Simulation summary

r²SCAN+rVV10 run on C10H6Cl2N2O2 (P21/c) finished: electron mass (at 12° from [10−1]) = 0.73 m_e, electron mass (along b) = 2.6 m_e, electron mass (at 31° from the normal to the bc plane) = 16 m_e
r²SCAN+rVV10 run on ZrBa2S4 (P21/m) finished: electron mass (at 7° from the normal to the ab plane) = 0.52 m_e, electron mass (along b) = 0.83 m_e, electron mass (at 7° from a) = 1.2 m_e